First-principles data

When SnGe2SiO8 [P-4] is calculated with GGA-PBEsol, the minimum optical phonon frequency ω_min at the Γ point (imaginary modes negative) is 30.39 cm^-1, the mean clamped-ion dielectric constant is 2.755, the long-wavelength refractive index n_∞ averaged over polarisation directions is 1.660 and the optical birefringence (extraordinary minus ordinary) is 0.040.
We ran PET-OMAD-S (machine-learned potential) on orthorhombic Ir2CuPtAl4 [No. 21] and found that its bulk elastic modulus is 187 GPa.
We ran OFR2 on SnGe5Se5Te [P3m1] and found that its calculated minimum direct band gap is 0.541 eV.
When hexagonal metallic rhodium [No. 194] ((0001)-plane biaxial strain: -2%) is calculated with r²SCAN+SOC (remark: doubtful), the mean carrier speed at the Fermi energy is 4.458 10⁵ m/s.
When cubic TaCuCo4 [No. 216] is calculated with GGA-PBEsol (remark: without LO-TO splitting), the highest-frequency Γ mode without LO–TO splitting is 432 cm^-1.
We ran GGA-PBEsol on BaSrMgWO6 [F-43m] (at 2.5 GPa) and found that its calculated minimum direct band gap is 2.939 eV.
We ran HSE on rhombohedral ordered GaP0.2As0.4Sb0.4 [No. 160] and found that its calculated minimum direct band gap is 0.200 eV.
We ran HSE on tetragonal CaAlLaAg [No. 99] (at the lattice parameters of CaMgLaAg) (remark: doubtful) and found that its near-Fermi-level density of states (DOS, window half-width ≈ 0.2 eV) is 0.429 states/eV per atom and its mean carrier speed at the Fermi energy is 3.737 10⁵ m/s.
When MgCoGa [I4mm] (on the lattice of MgRuGa) is calculated with rMGGAC, the near-Fermi-level density of states (DOS, window half-width ≈ 0.2 eV) is 0.418 states/eV per atom, the mean carrier speed at the Fermi energy is 3.951 10⁵ m/s, the near-E_F spin polarization is -60.11 % and the maximum spin magnetic moment on a single atom is 1.633 μB.
When orthorhombic AuGaSSe [No. 24] is calculated with GGA-PBEsol, the E_f is -0.3 eV/atom.
When orthorhombic Sc3CuGaAl2Ge2 [No. 38] is calculated with LDA (VWN), the near-Fermi-level density of states (DOS, window half-width ≈ 0.2 eV) is 0.519 states/eV per atom.
When cubic In2MnZnF6 [No. 225] is calculated with GGA-PBEsol, the total magnetic moment per atom is 0.5 Bohr magnetons per atom.